Simulation summary

The etch step (*O)3SiF + CF2(g) → (*O)2SiF-CF2-*O (CF2 inserting into the Si-O back bond) on amorphous SiO2 with 4.1 OH per nm² (at a site with one Si that starts bonded to F at 1.58, O at 1.60, O at 1.61 and O at 1.63 Å, whose 1.60 Å bond breaks, 1.45 nm² cell) was studied in HSE06-D3(BJ)//r2SCAN+rVV10 (remark: r2SCAN+rVV10 missed its lab check on barriers; one patch of a glass that a learned potential made; one site of one small amorphous model; the reference surface relaxed to a lower form; the surface is metastable, as it has a lower form), where its activation energy E$_a$ with respect to the adsorbed reactant state equals 0.58 eV, its TS energy relative to isolated reactants equals 0.46 eV, its energy barrier for the reverse reaction equals 0.90 eV and its overall barrier height (largest energy of any state relative to any preceding state) equals 0.58 eV.
The etch step (*N)2(*NH)SiF + HF(g) → (*N)2SiF2···*NH2 (HF adding across the Si-N back bond (to *NH); biaxially strained by +4%) on β-Si$_3$N$_4$(0001) with 6.0 × 10¹⁴ NH$_2$/cm² and 6.0 × 10¹⁴ NH/cm² (1.62 nm² cell) was studied in HSE06-D3(BJ)//r2SCAN+rVV10 (remark: r2SCAN+rVV10 missed its lab check on barriers; a higher saddle may lie on the way), where its activation energy E$_a$ with respect to the adsorbed reactant state equals 1.37 eV.